Computed values

1. CaPt3B (P4mm): TM formation energy -0.62 eV per atom
2. LaInHgTe3 (Cmcm): DFT-r2SCAN formation energy -0.89 eV per atom
3. C18H14O2Se2 (P-1): r2SCAN+D3(BJ) (remark: without LO-TO splitting) maximum zone-center phonon frequency (no LO-TO splitting) 3185 cm⁻¹
4. Ag7Pb (Fm-3m): DFT-r2SCAN bulk modulus B 87 GPa
5. Hf2TiSiC4 (P3m1), P3m1 ordering, 40% unlike pairs: PET-OMat-S (machine-learned potential) volume 13.9 Å^3/atom
6. MgBi2O4 (C2/m): DFT-PBEsol electron effective mass m* 0.69 m0
7. RbLi2YCl6 (R-3), at the lattice parameters of RbLi2BiCl6: DFT-PBEsol bulk modulus B 14 GPa
8. SrCuO6I (P-31c), -1% isotropic strain within the (0001) plane: DFT-r2SCAN strain component in the direction normal to (0001) 0.945 %
9. Cs3K2AuBi2 (R-3m): mTASK calculated E_gap 2.43 eV
10. Gd3Sn7 (Cmmm): DFT-r2SCAN net magnetization 2.13 μB/atom
11. Sc2TeN (P4/mmm): DFT-PBEsol density of states within about 0.2 eV of the Fermi energy 0.362 states/eV per atom, average band velocity magnitude at E_F 6.059 10⁵ m/s, G_Hill 61.97 GPa, Young's modulus (Voigt–Reuss–Hill average) 154.1 GPa, elastic constant C11 191.2 GPa, elastic constant C12 75.64 GPa
12. Al4GaN5 (I-4): DFT-r2SCAN elastic constant C13 161.0 GPa, elastic constant C33 305.5 GPa, elastic constant C44 189.5 GPa, Poisson's ratio (Hill) 0.245, Vickers hardness H_V from an empirical formula 19.33 GPa, polycrystalline longitudinal sound velocity 9.893 km s⁻¹
13. AlGeTaO6 (P42nm), +2% uniaxial strain along [001]: DFT-HSE06 volume 10.0 Å^3/atom
14. ZrNbSi2Bi2 (P4mm), under uniaxial strain of +1.2% in the [001] direction: DFT-r2SCAN volume 20.7 Å^3/atom
15. C2H6Cl5TaSe (Cmc21): HSE06+D3(BJ) calculated direct gap E_g,dir 3.246 eV, hole eff. mass (directional harmonic avg.) 3.997 m0
16. PtCo3Ga4 (R3): SevenNet-l3i5 (machine-learned potential) formation energy -0.36 eV per atom
17. PuIn2 (Cmmm), under biaxial strain of +2.25% in the (100) plane, other dimensions fixed: DFT-HSE06 (remark: not the ground state) density of states within about 0.4 eV of the Fermi energy 0.429 states/eV per atom
18. CrAu5 (C2/m), under uniaxial strain of +2% in the [001] direction: DFT-PBEsol calculated E_gap 0.00 eV
19. Mn7Cr (I4/mmm): DFT-r2SCAN (remark: doubtful) net magnetization 0.88 μB/atom
20. CrCo7 (P4/mmm): DFT-PBEsol (remark: doubtful) net magnetization 0.95 μB/atom
21. LaAu5 (P6/mmm): DFT-HSE06 calculated E_gap 0.00 eV
22. SnCdSSe (P2/m), under biaxial strain of -2.4% in the (001) plane, other dimensions fixed: DFT-PBEsol power reflection coefficient at 589 nm 42.49 %, refractive index at 589 nm 3.640, refractive index at 193 nm 1.033, extinction coefficient κ (λ = 193 nm) 1.951
23. Ba2CdS3 (Pnma), applied [100]–[001] shear of +3.6%: DFT-r2SCAN mean NN distance 2.757 Å, shortest Cd nearest-neighbour distance 2.525 Å, first-shell Cd bond distance (max.) 2.583 Å
24. Fe6CoNi5 (P2/m), at p = 3 GPa: DFT-PBEsol density of states within about 0.4 eV of the Fermi energy 0.964 states/eV per atom, spin polarization near the Fermi level -17.64 %, largest local spin magnetic moment μ_spin 2.506 μB